Compound	Symmetry	System	Theory	Result
Zn<sub>3</sub>Mg<sub>3</sub>S<sub>4</sub>Se<sub>2</sub>	P3m1, #156	uniaxial [1-100] strain of -1%	DFT (r2SCAN)	calculated smallest direct gap 2.552 eV
H<sub>3</sub>CdSBr<sub>3</sub>	P1, #1	using the H<sub>3</sub>CdSI<sub>3</sub> cell parameters	B1WC	calculated smallest direct gap 3.806 eV
La2 O4 Rb1 Tl1	#187	with the lattice vectors of CsRbLa2O4	DFT (r2SCAN)	calculated smallest direct gap 2.327 eV
Pb<sub>2</sub>Hg<sub>3</sub>Te<sub>5</sub> (lead mercury telluride)	I-4m2, #119	-	B3LYP	calculated smallest direct gap 1.336 eV
C<sub>7</sub>H<sub>9</sub>NO<sub>6</sub>S	P-1, #2	external pressure of 1.5 GPa	HSE06+D3(BJ)	calculated smallest direct gap 4.181 eV
C<sub>5</sub>H<sub>4</sub>N<sub>2</sub>O<sub>3</sub>S<sub>2</sub>	P-1, #2	-	N12-SX	calculated smallest direct gap 3.322 eV
AlAu<sub>3</sub>O<sub>6</sub> (aluminum gold oxide)	C2/m, #12	uniaxial [010] strain of +1%	hybrid DFT (HSE06)	calculated smallest direct gap 2.683 eV; E(ε) − E(0) 0.915 meV atom⁻¹; σ<sub>uniaxial</sub> (tensile > 0) 2.518 GPa
SrCa<sub>2</sub>As<sub>2</sub> (strontium calcium arsenide)	P-3m1, #164	-	DFT (r2SCAN)	calculated smallest direct gap 2.298 eV